We ran HSE06@PBE on Al2PAs [R3m] (ε_biax = +0.75% in the (11-20) plane) and found that its computed smallest direct gap is 2.934 eV.
When Cs3BrI2 [C2/m] (+1% biaxial strain in the (010) plane) is calculated with HSE06@PBE, the computed smallest direct gap is 4.920 eV.
When Hf2Zr2SnS10 [P-3m1] (biaxially strained by +1.5% in the (0001) plane, cell otherwise fixed) is calculated with LDA, the computed smallest direct gap is 1.268 eV.
When Li2PbGeS4 [I-4] (cell parameters taken from Li2PbGeSe4) is calculated with HSE06@PBE, the computed smallest direct gap is 2.623 eV.